First-principles data

formula  system  theory  remark  result
a free-standing (001) film of 6 cation layers cut from monoclinic (P21/c) HfO2  with 3 H2O taken up on each face per 26 Å² cell  one-shot HSE06 on r2SCAN+rVV10 orbitals and geometries  this method missed its lab check; some molecules are loosely bound and turn easily; sensitive to the arrangement of H; the k-mesh can miss a band edge  ionisation energy (from the bulk band edge, mean of both faces) 7.75 eV
a free-standing (011) film of 16 cation layers cut from monoclinic (P21/c) Hf0.5Zr0.5O2  Hf and Zr in alternate planes, bare  one-shot HSE06 on r2SCAN+rVV10 orbitals and geometries  not checked against measurements; the k-mesh can miss a band edge  ionisation energy (face with the higher vacuum level) 7.04 eV; ionisation energy (face with the lower vacuum level) 7.00 eV; electron affinity (face with the higher vacuum level) 1.66 eV; electron affinity (face with the lower vacuum level) 1.62 eV; calculated band gap (counting any surface states) 5.38 eV
isolated slab with 8 metal-atom layers built from bulk P21/c ZrO₂ in the (1̄01) orientation  clean surface, 1×2 supercell  r2SCAN+rVV10  not checked against measurements; the k-mesh can miss a band edge  ionisation energy (mean of both faces) 6.72 eV; electron affinity (mean of both faces) 2.38 eV; calculated band gap (counting any surface states) 4.35 eV